First-principles data

crystal  space group  system  experimental value  theory  result
MgO (magnesium monoxide)  -  -  -  a photodiode's simulation (drift-diffusion, with HSE06's gap and AMSET on r²SCAN's bands)  bandwidth-efficiency product 0.00 GHz; QE at 355 nm 0.00 %
CaY<sub>2</sub>Te<sub>4</sub>  C2/m  -  -  r²SCAN  shear modulus G 21 GPa; modulus of elasticity in tension 51 GPa
Pd<sub>6</sub>Ag<sub>3</sub>Sn  C2/m  temperature: 300  -  Boltzmann equation in r²SCAN  mean relative spectral width of the phonon modes at 300 K from Boltzmann transport theory at the r²SCAN level 2.77 %; coherence fraction κ<sub>C</sub>/(κ<sub>P</sub> + κ<sub>C</sub>) at 300 K from r2SCAN BTE calculations 14.31 %
MgZn<sub>2</sub>P<sub>2</sub>  P-3m1  -  -  Boltzmann equation in r²SCAN+rVV10  coherence fraction κ<sub>C</sub>/(κ<sub>P</sub> + κ<sub>C</sub>) at 300 K from r2SCAN BTE calculations 5.46 %; ratio of largest to smallest principal lattice thermal conductivity at 300 K from the phonon Boltzmann equation at the r²SCAN level 1.41; lowest directional κ<sub>L</sub> at 300 K (r2SCAN, phonon BTE) 3.07 W/(m·K); mean relative spectral width of the phonon modes at 300 K from Boltzmann transport theory at the r²SCAN level 4.15 %; direction-averaged lattice thermal conductivity κ<sub>L</sub> at 300 K from dispersion-corrected r2SCAN 3.92 W/(m·K)
wurtzite zinc monosulfide  P6<sub>3</sub>mc  -  band gap 3.91 eV (2H, 2 K, gap at Gamma)  an optimally tuned hybrid with spin-orbit coupling  computed band gap 4.06 eV
Ba<sub>8</sub>Y<sub>4</sub>CuW<sub>3</sub>O<sub>24</sub>  I4/mmm  -  -  r²SCAN+U  computed fundamental gap including spin–orbit effects 1.43 eV
TmTaC<sub>2</sub>  R-3m  -  -  r²SCAN  width of the hyperbolic energy window 0.00 eV; metric chroma (C*) 3; L* value 74; red–green coordinate a* -1; yellowness (b*) 3; lowest plasma energy ħω_p over all polarisations 3.44 eV
HfO2  P42/nmc  -  HfO2 (monoclinic, P21/c): cohesive energy 7.81 eV per atom (atomization enthalpy at 298 K, thermochemical cycle); HfO2 (tetragonal, P42/nmc): density 10.1 g/cm³  r²SCAN  density ρ 10.50 g/cm3; energy above the lowest-energy combination of other phases 48 meV atom⁻¹; cohesive energy E<sub>c</sub> 7.77 eV per atom
GaSn2Sb  I-42d  -  -  r²SCAN+rVV10  MFP below which phonons contribute 50% of κ<sub>lat</sub> at 300 K (r²SCAN, BTE) 263.5 nm; 4ph scattering rate Γ<sub>4ph</sub> normalised by the total rate for heat-carrying modes at 300 K (BTE with r2SCAN force constants) 14.7 %; increase in lattice thermal conductivity on isotopic purification at 300 K (dispersion-corrected r2SCAN) 2.22 %
MnTi<sub>2</sub>S<sub>6</sub>(0001) slab  P-31m  -  -  r²SCAN  surface energy 0.04 J/m2
MnTaO4  P-1  -  -  r²SCAN  shear modulus G 82 GPa; modulus of elasticity in tension 212 GPa
Pd<sub>2</sub>Bi  I4/mmm  -  -  r²SCAN+rVV10  formation enthalpy -0.24 eV per atom